Calculated properties

Ti on Hf's site in a stack of amorphous HfO2 between TiN(001) electrodes with 5.2 more O per nm², 2.6 Å from the electrode's outer plane at interface 1, at a site bonded to 1 N + 7 O, 8.6×10¹³ per cm²
functional: HSE06
remark: one site in one model; a hybrid's energy for a metal is a doubtful reference; not checked against measurements
formation energy at the electrode's Fermi level (against hcp Ti and hcp Hf): 1.70 eV

extra O atom at an interstitial site in an Mo(110)/a-Al₂O₃/Mo(110) sandwich, 1.3 Å from the electrode's outer plane at interface 2, 8.9×10¹³ per cm²
functional: PBEsol
remark: one site in one model; not checked against measurements
defect formation energy, E_F set by the metal electrode, μ from the total energy of the O₂ molecule: -3.82 eV

V_O defect in a stack of a-ZrO₂ sandwiched between TiN(001) electrodes, with added O at an areal density of 5.2 nm⁻², 1.9 Å from the electrode's outer plane at interface 1, at a site bonded to 1 Ti + 2 Zr, 8.6×10¹³ per cm²
functional: LAK
remark: one site in one model; only metastable here; includes a wider rearrangement of the stack; not checked against measurements
defect formation energy, E_F set by the metal electrode, μ from the total energy of the O₂ molecule: 5.70 eV
energy to scavenge this O into the electrode by exchange with an inner N, which moves towards or into the interface (ΔE < 0 favourable): 5.74 eV
energy to transfer this site's O onto an already vacant N site of the electrode (negative if energetically favourable): 1.08 eV
segregation energy of this site's O to the nearer interface (negative = segregation favored): 4.72 eV

single missing O atom in a stack of amorphous HfO₂ between two W(110) electrodes, 7.4 Å from the electrode's outer plane at interface 1, in the amorphous HfO2, at a site bonded to 3 Hf, 8.8×10¹³ per cm²
functional: HSE06
remark: one site in one model; only metastable here; includes a wider rearrangement of the stack; a lone defect's would differ; not checked against measurements
defect formation energy, E_F set by the metal electrode, μ from the total energy of the O₂ molecule: 5.64 eV
O scavenging energy, site to electrode interstitial (negative if favorable): 6.16 eV
segregation energy of this site's O to the nearer interface (negative = segregation favored): 1.27 eV

interstitial O in a stack of amorphous Al₂O₃ sandwiched between TiN(001) electrodes, 1.9 Å from the electrode's outer plane at interface 1, 8.6×10¹³ per cm²
functional: r2SCAN
remark: one site in one model; the defect moves or rebonds away from this site; includes a wider rearrangement of the stack; not checked against measurements
defect formation energy, E_F set by the metal electrode, μ from the total energy of the O₂ molecule: -5.20 eV